- amorphous aluminum silicon oxide (Si/(Al+Si) = 0.45): r²SCAN+rVV10 (remark: a learned potential made the glass) density 2.649 g/cm³, Young's modulus 97.6 GPa, mean coordination of the cations 4.19, mean bond length 1.716 Å, formation energy -3.05 eV/atom
- amorphous lanthanum hafnium oxide (Hf/(La+Hf) = 0.46): r²SCAN+rVV10 (remark: a learned potential made the glass) density 7.439 g/cm³, Young's modulus 96.3 GPa, mean coordination of the cations 6.48, mean bond length 2.319 Å, formation energy -3.74 eV/atom
- amorphous Zn51Ga19Mg17In13 oxide: r²SCAN+rVV10 (remark: a learned potential made the glass) density 5.300 g/cm³, Young's modulus 100 GPa, mean coordination of the cations 4.46, mean bond length 1.996 Å, formation energy -1.88 eV/atom
- amorphous Zr-Ti-Hf-O (cation ratio Zr:Ti:Hf = 66:19:15): r²SCAN+rVV10 (remark: a learned potential made the glass) density 5.901 g/cm³, Young's modulus 147 GPa, mean coordination of the cations 6.46, mean bond length 2.102 Å, formation energy -3.61 eV/atom
- amorphous silicon aluminum boron oxide (Al/(Si+Al+B) = 0.19, B/(Si+Al+B) = 0.08): r²SCAN+rVV10 (remark: a learned potential made the glass) density 2.247 g/cm³, Young's modulus 63.4 GPa, mean coordination of the cations 3.95, mean bond length 1.628 Å, formation energy -2.95 eV/atom
- amorphous Te-Sb (38 at.% Sb, balance Te): r²SCAN+rVV10 (remark: a learned potential made the glass) density 5.920 g/cm³, Young's modulus 21.8 GPa, mean coordination 2.63, mean bond length 2.904 Å, formation energy 0.00246 eV/atom
- amorphous tin silicon hafnium indium oxide (Si/(Sn+Si+Hf+In) = 0.22, Hf/(Sn+Si+Hf+In) = 0.14, In/(Sn+Si+Hf+In) = 0.06): r²SCAN+rVV10 (remark: a learned potential made the glass) density 6.002 g/cm³, Young's modulus 108 GPa, mean coordination of the cations 5.53, mean bond length 2.011 Å, formation energy -2.26 eV/atom
- amorphous Se-Ge (19 at.% Ge, balance Se): r²SCAN+rVV10 (remark: a learned potential made the glass) density 4.173 g/cm³, Young's modulus 12.3 GPa, mean coordination 2.38, mean bond length 2.375 Å, formation energy -0.0860 eV/atom
- amorphous boron magnesium silicon oxide (Mg/(B+Mg+Si) = 0.4, Si/(B+Mg+Si) = 0.1): r²SCAN+rVV10 (remark: a learned potential made the glass) density 2.472 g/cm³, Young's modulus 74.8 GPa, mean coordination of the cations 3.95, mean bond length 1.737 Å, formation energy -2.75 eV/atom
- amorphous HfZrON (23 at.% Hf, 13.5 at.% Zr, 44.4 at.% O and 19 at.% N): r²SCAN+rVV10 (remark: a learned potential made the glass) density 8.172 g/cm³, Young's modulus 151 GPa, mean coordination of the cations 6.14, mean bond length 2.137 Å, formation energy -3.05 eV/atom
- amorphous AlBON (34.2 at.% Al, 8.5 at.% B, 43.5 at.% O and 13.7 at.% N): r²SCAN+rVV10 (remark: a learned potential made the glass) density 2.854 g/cm³, Young's modulus 144 GPa, mean coordination of the cations 4.09, mean bond length 1.765 Å, formation energy -2.60 eV/atom
- amorphous IGTO (In:Sn:Ga = 41:34:25): r²SCAN+rVV10 (remark: a learned potential made the glass) density 6.434 g/cm³, Young's modulus 120 GPa, mean coordination of the cations 5.49, mean bond length 2.071 Å, formation energy -1.82 eV/atom